Crystal & Symmetry & Case & Theory & Remark & Static dielectric constant κ \\
\hline
AlInNb2O8 & P2 & - & r2SCAN+D3(BJ)-ATM & - & 22.7 \\
AlIn2Sc2N5 & R3m, #160 & - & DFT-PBEsol & - & 38.3 \\
Sr4SiGeO8 & F222, #22 & - & DFT-r2SCAN & - & 8.4 \\
Bi2Ag2RbNa2K & Pm, #6 & - & DFT-PBEsol & doubtful & 18.3 \\
Sn2TiHfC4 & P3m1, #156 & -3% biaxial strain in the (11-20) plane & DFT-r2SCAN & - & 16.9 \\
Al2Se5 & I4/m, #87 & +2% uniaxial strain along [100] & DFT-PBEsol & - & 19.9 \\
CdAgPO4 & I-4, #82 & - & DFT-r2SCAN & - & 7.4 \\
BeMgGe2As4 & I-4, #82 & - & DFT-PBEsol & doubtful & 15.3 \\
Al6P5As & C222, #21 & - & DFT-PBEsol & - & 10.7 \\
VNbO5 & Pmn21, #31 & - & DFT-PBEsol & - & 46.2 \\
Sr4Ba2Se3Te3 & C2/m, #12 & - & DFT-PBEsol & - & 12.6 \\
Ti3Ca2O8 & C2/m, #12 & at 15 GPa & DFT-PBEsol & - & 25.2 \\
W2InScO8 & P-3m1, #164 & at 4 GPa & DFT-r2SCAN & - & 12.3 \\
BaPtSeO6 & P312 & on the lattice of BaPtTeO6 & DFT-r2SCAN & - & 11.6 \\
MgCd3Te3S & Cm & - & DFT-PBEsol & doubtful & 10.5 \\
Y2Se3 & C2/m & - & DFT-PBEsol & - & 17.8 \\
YLaK2Te4 & P2/m, #10 & - & DFT-r2SCAN & - & 12.0 \\
Rb2LaScS4 & P-3m1 & - & DFT-PBEsol & - & 15.6 \\
GaAlSi2O6 & P31m, #157 & - & DFT-PBEsol & - & 7.8 \\
CuK5O2Te & P4/mmm, #123 & - & DFT-PBEsol & doubtful & 7.6 \\
ScRbO2 & P63/mmc, #194 & +2% uniaxial strain along [1-100] & DFT-r2SCAN & - & 18.1 \\
Na2K2SeTe & P4mm, #99 & - & DFT-PBEsol & - & 9.3 \\
Ca3BBiO3 & P63/mmc, #194 & on the lattice of Ca3BSbO3 & DFT-PBEsol & - & 13.9 \\
In2GaAlSb4 & I-4 & - & DFT-r2SCAN & doubtful & 15.6 \\